DFT results

| Compound | Case | Functional | Remark | Intrinsic activation energy of the surface step, from the adsorbed reactant [eV] |
|---|---|---|---|---|
| dissociation of adsorbed (CH3)2NNH2 into adsorbed CH3N(CH2)NH2 and H on CH2CHCH2-precovered Rh(111) (3.0 CH2CHCH2 per nm²) | simulation cell of 1.01 nm² in the surface plane | RPBE//rev-vdW-DF2 | the barrier may be too high, as the path starts above the reactants' lowest state; the layer rearranges into a higher form than its reference, and a lower one may exist; the reactant is unbound in this method, so this means little | 1.20 |